ScTi2N (space group Cmmm) / DFT-PBEsol / density of states within about 0.2 eV of the Fermi level 0.867 states/eV per atom / mean Fermi velocity 2.648 10⁵ m/s / shear modulus (Hill average) 71.99 GPa / Young's modulus (Hill average) 181.1 GPa / Drude plasma energy (mean over directions) 3.849 eV / resistivity times mean free path, ρλ (mean over directions) 10.84 10⁻¹⁶ Ω m²
RePt2 (space group Cmcm) / CHGNet 0.3.0 (machine-learned potential) (remark: doubtful: it relaxed to a cell whose proportions differ from the given one's by over 8%) / lowest optical phonon at the zone centre (negative if imaginary) 67.69 cm⁻¹
TaCoPtZn (space group I-4m2) / DFT-PBEsol / volume 13.8 Å³ per atom
K2YBiS4 (space group P2/m), +2.25% uniaxial strain parallel to [100] / DFT-r2SCAN (remark: without LO-TO splitting) / highest zone-center phonon 265 cm⁻¹
BeCd3Te4 (space group Amm2) / SCAN+rVV10 / volume 31.2 Å³ per atom
LiNbTeO6 (space group R3) / DFT-PBEsol / hole mass (harmonic mean over directions) 2.812 m_e / shear modulus (Hill average) 95.33 GPa / Young's modulus (Hill average) 222.5 GPa / elastic constant C11 216.2 GPa / elastic constant C12 12.44 GPa
ZrS (space group P4/nmm), +1.6% biaxial (110) strain at constant perpendicular cell length / HSE12s (remark: doubtful) / mean Fermi velocity 4.879 10⁵ m/s
Na3Ba3P2Sb (space group P-62m) / DFT-HSE06 / electron effective mass 0.35 electron masses
ordered Sn0.125Ge0.125Si0.75 (space group Amm2) / PBEsol on HSE06 bands + SOC / electron mobility at 300 K (mean over directions) 2067 cm²/(V s) / hole mobility at 300 K (mean over directions) 2024 cm²/(V s)
Pb5C2Ge2Sn (space group R3m) / DFT-HSE06 / formation energy 0.91 eV per atom
Y2Ni4Ge2SbAs (space group Amm2) / DFT-HSE06 / bulk modulus 122 GPa
YSc2Pd3 (space group P4/mmm) / DFT-r2SCAN / lattice constant a 3.355 Å / lattice constant c 10.14 Å / density 7.245 g/cm³ / mean distance to the nearest neighbour 2.869 Å
BeHgZnS3 (space group Imm2), (100)-plane biaxial strain: -0.75% / r²SCAN+D4 / volume 19.2 Å³ per atom
In2AlP2N (space group Cm) / DFT-HSE06 / theoretical smallest direct gap 0.911 eV
half-Heusler TiCoSb, (001)-plane biaxial strain: +1.6% / PBE0 / theoretical smallest direct gap 3.175 eV
ordered InP0.6As0.4 (space group I-4m2) / PET-OMat-S (machine-learned potential) / formation energy -0.23 eV per atom
SiO2 (space group I-42d), +3% uniaxial strain along [110], other dimensions held / DFT-PBEsol / energy relative to the unstrained cell 2.211 meV/atom / uniaxial stress, positive in tension 1.563 GPa
tetragonal GeP (space group I4mm) / DFT-r2SCAN / density of states within about 0.2 eV of the Fermi level 0.193 states/eV per atom / mean Fermi velocity 15.49 10⁵ m/s / Drude plasma energy (mean over directions) 8.232 eV / Drude plasma energy (in the basal plane) 9.843 eV / Drude plasma energy (along c) 3.086 eV / resistivity times mean free path, ρλ (mean over directions) 11.27 10⁻¹⁶ Ω m²
ordered Ga0.5Al0.5P0.25As0.75 (space group R3m), in the In2Al2PAs3 lattice / SevenNet-0 (machine-learned potential) / lowest optical phonon at the zone centre (negative if imaginary) 56.34 cm⁻¹
LaIrC2 (space group Cmcm) / DFT-PBEsol / bulk modulus 183 GPa
ordered Rb0.5Na0.25Li0.25Br (space group P4mm) / BEEF-vdW / hole mass (harmonic mean over directions) 1.136 m_e / highest zone-centre vibration of the computed cell 439.5 cm⁻¹
SnTi2Te6 (space group C2/m) / rVV10 / shear modulus (Hill average) 10.36 GPa / Young's modulus (Hill average) 27.87 GPa / Poisson's ratio (Hill average) 0.345
B4P2AsSb (space group P3m1) / GFN1-xTB (tight binding) / volume 13.4 Å³ per atom
ordered In0.5Ga0.5P0.5Sb0.5 (space group P3m1), shear strain of +4.5% between the [0001] and [1-100] directions / DFT-HSE06 / mean distance to the nearest neighbour 2.489 Å / shortest distance from In to its first shell of neighbours 2.580 Å / longest distance from In to its first shell of neighbours 2.833 Å